Simulation summary

When 4H-SiC, doped with 10^19.1 cm⁻³ Al, grown at 1800 °C with anion share 0.8 is calculated with r²SCAN (remark: in holes, at the solubility limit), the log10 of the doping limit per cm³ is 19.90.